Computed values

NbCs4AsS3(0 1 -1) slab in No. 1 by band alignment in G0W0 (on r²SCAN's bands) (remark: about 0.5 eV more on a face of like energy) -> IP (G0W0) 3.71 eV, EA (G0W0) 0.54 eV
WTi4O11(1 0 0) slab in No. 11 by band alignment in G0W0 (on r²SCAN's bands) -> IP (G0W0) 9.88 eV, EA (G0W0, most stable surface) 6.92 eV
ordered Tl4Al2SiTe1.5Se5.5(0 1 -1) slab in No. 1 by band alignment in G0W0 (on r²SCAN's bands) -> IP (G0W0) 5.25 eV, EA (G0W0, most stable surface) 2.85 eV
Sr2Ta2O7 in Cmcm, (010) surface by band alignment in G0W0 (on r²SCAN's bands) -> IP (G0W0) 7.99 eV, EA (G0W0, most stable surface) 2.90 eV
Cs2NaAlAs2 in Ibam, (010) surface by band alignment in G0W0 (on r²SCAN's bands) -> IP (G0W0) 2.41 eV, EA (G0W0, most stable surface) -0.12 eV
PbCr2Sn3O24P4(1 1 2) slab in No. 1 by band alignment in G0W0 (on r²SCAN's bands) -> IP (G0W0) 10.00 eV, EA (G0W0, most stable surface) 5.22 eV
SnScBiO6(10-10) slab in No. 150 by band alignment in G0W0 (on r²SCAN's bands) (remark: about 0.5 eV less on a face of like energy) -> IP (G0W0) 8.99 eV, EA (G0W0, most stable surface) 6.00 eV
CsYAl2Sb2Te2 in P-3m1, (0001) surface by band alignment in G0W0 (on r²SCAN's bands) -> IP (G0W0) 2.06 eV, EA (G0W0, most stable surface) 0.46 eV
CdCl2 in P42/mnm, (110) surface by band alignment in G0W0 (on r²SCAN's bands) -> IP (G0W0) 9.81 eV, EA (G0W0, most stable surface) 4.92 eV
In4Ga3O13As(0001) slab in No. 148 by band alignment in G0W0 (on r²SCAN's bands) -> IP (G0W0) 10.92 eV, EA (G0W0, most stable surface) 7.80 eV
GaZn8LiSe2S8(0 0 1) slab in No. 4 by G₀W₀@r²SCAN, with the vacuum from r²SCAN -> IP (G0W0) 6.88 eV, EA (G0W0) 3.61 eV
LiTlBa2Mg4W2O24P4(0001) slab in No. 146 by G₀W₀@r²SCAN, with the vacuum from r²SCAN -> IP (G0W0) 11.02 eV, EA (G0W0) 6.32 eV
ordered In0.5GaAl0.5O3(0 1 0) slab in No. 33 by band alignment in G0W0 (on r²SCAN's bands) -> IP (G0W0) 9.24 eV, EA (G0W0, most stable surface) 4.25 eV
Bi2OF4 in Cmcm, (010) surface by band alignment in G0W0 (on r²SCAN's bands) -> IP (G0W0) 9.30 eV, EA (G0W0, most stable surface) 4.67 eV
aluminum tetraoxycarbide (Al4CO4) in No. 36, (1 0 0)-oriented surface by band alignment in G0W0 (on r²SCAN's bands) -> IP (G0W0) 8.28 eV, EA (G0W0) 2.01 eV
Zn7BiO3F13(4 0 -1) slab in No. 11 by band alignment in G0W0 (on r²SCAN's bands) -> IP (G0W0) 9.79 eV, EA (G0W0, most stable surface) 6.98 eV
LiNbF6 in R-3, (0001) surface, atoms: as cut by band alignment in G0W0 (on r²SCAN's bands) -> IP (G0W0) 13.15 eV, EA (G0W0) 3.37 eV
Hg2Cd3O5HCl(0 0 1) slab in No. 12 by band alignment in G0W0 (on r²SCAN's bands) -> IP (G0W0) 9.21 eV, EA (G0W0, most stable surface) 6.55 eV
RuSi2 in Cmce, (110) surface by band alignment in G0W0 (on r²SCAN's bands) -> IP (G0W0) 5.15 eV
cesium monosilicide (CsSi) in No. 137, (1 1 0)-oriented surface by band alignment in G0W0 (on r²SCAN's bands) -> IP (G0W0) 2.98 eV, EA (G0W0, most stable surface) 0.34 eV
K2BaO2 in P-3m1, (0001) surface by band alignment in G0W0 (on r²SCAN's bands) -> IP (G0W0) 2.72 eV, EA (G0W0, most stable surface) -1.49 eV
V2W3O14 in Pmmn, (001) surface by band alignment in G0W0 (on r²SCAN's bands) -> IP (G0W0) 8.79 eV, EA (G0W0, most stable surface) 6.63 eV
NaYP2S6 in C2, (001) surface by band alignment in G0W0 (on r²SCAN's bands) -> IP (G0W0) 8.05 eV, EA (G0W0, most stable surface) 3.86 eV
Ba2RbPBr2(10-10) slab in No. 194 by G₀W₀@r²SCAN, with the vacuum from r²SCAN -> IP (G0W0) 3.27 eV, EA (G0W0) 0.64 eV
ordered Na0.875Li0.125PtAsS2(-2 1 1) slab in No. 1, against: InP by band alignment in G0W0 (on r²SCAN's bands) (remark: a learned potential puts a cut that couldn't be used 0.12 J/m² lower) -> IP (G0W0) 6.72 eV, EA (G0W0) 4.10 eV, G0W0 conduction band offset relative to InP for the most stable surface 0.44 eV, G0W0 hole injection barrier from InP at the lowest-energy surface 0.73 eV, limiting band-offset barrier for carriers from InP (G₀W₀) 0.44 eV
wurtzite beryllium telluride(10-10) slab by G₀W₀@r²SCAN, with the vacuum from r²SCAN -> IP (G0W0) 6.28 eV, EA (G0W0) 2.84 eV
WSc6O12(0001) slab in No. 148 by band alignment in G0W0 (on r²SCAN's bands) -> IP (G0W0) 8.08 eV
CrNb4V2SiO20 in P2, (010) surface by band alignment in G0W0 (on r²SCAN's bands) -> IP (G0W0) 9.80 eV, EA (G0W0) 6.62 eV
In5AgTe4Se4(0 0 1) slab in No. 111 by band alignment in G0W0 (on r²SCAN's bands) -> IP (G0W0) 5.78 eV, EA (G0W0, most stable surface) 4.84 eV
NdCsTe2(1 0 0) slab in No. 227 by band alignment in G0W0 (on r²SCAN's bands) (remark: 4f levels left out) -> IP (G0W0) 5.30 eV, EA (G0W0, most stable surface) 2.96 eV
Ba2NF(10-14) slab in No. 166 by band alignment in G0W0 (on r²SCAN's bands) -> IP (G0W0) 2.92 eV, EA (G0W0, most stable surface) 0.83 eV
BeHgO2(0 0 1) slab in No. 4 by band alignment in G0W0 (on r²SCAN's bands) -> IP (G0W0) 8.24 eV, EA (G0W0, most stable surface) 5.26 eV